Computed values

surface reaction CH4(a) → CH3(a) + H(a) on Rh(211) at a pre-existing CH3 coverage of 7.5 nm⁻², 1.07 nm² surface supercell by optB88-vdW//rev-vdW-DF2 (remark: the same calculation in rev-vdW-DF2 missed its lab check on clean surfaces' barriers) → energy barrier for the surface reaction from the adsorbed initial state 1.41 eV, reverse barrier referenced to the products adsorbed separately 0.34 eV, transition-state energy referenced to the vapour-phase reactant 1.23 eV, difference in gas-referenced transition-state energy between the covered and clean surfaces (covered − clean) 0.96 eV
reaction Ir(EtCp)(cod)* → Ir(cyclo[C(CHCH3)CHCHCHCH])(cod)* + H* on Ir(211) precovered with 1.1 (EtCp) per nm², 1.82 nm² cell, cod: 1,5-cyclooctadiene by RPBE//rev-vdW-DF2 (remark: the layer rearranges into a higher form than its reference, and a lower one may exist; an adsorbate's ring lies on the surface, and has nearly left its metal; the search may have missed a lower arrangement of the layer; the reactant is unbound in this method, so this means little) → energy barrier for the surface reaction from the adsorbed initial state 0.77 eV
reaction cyclo[C(CC)CHCHCHCH]* → CHCHCHCHCCC* on Mo(110) precovered with 10.7 O per nm², 1.12 nm² surface supercell by r2SCAN+rVV10//rev-vdW-DF2 (remark: the same calculation in rev-vdW-DF2 missed its lab check on clean surfaces' barriers; the layer rearranges into a higher form than its reference, and a lower one may exist; the layer has a lower arrangement that the search missed; the barrier may be far too high, as the path may not begin at the reactant's lowest pose) → energy barrier for the surface reaction from the adsorbed initial state 1.47 eV, reverse activation barrier from the adsorbed product 0.99 eV
*ZnCl2 → *ZnCl + *Cl on Ru(0001) predosed with zinc to 15.7 atoms nm⁻², 1.02 nm² surface supercell by RPBE//rev-vdW-DF2 → energy barrier for the surface reaction from the adsorbed initial state 0.05 eV, reverse barrier referenced to the products adsorbed separately 0.13 eV, transition-state energy referenced to the vapour-phase reactant -0.08 eV